| compound | symmetry | theory | remark | result |
|---|---|---|---|---|
| BSeF | R3m | r2SCAN+rVV10 | doubtful | hole mass (harmonic mean over directions) 0.324 m_e |
| Ti3GaC | Pm-3m | WC | - | volume 14.1 Å³ per atom |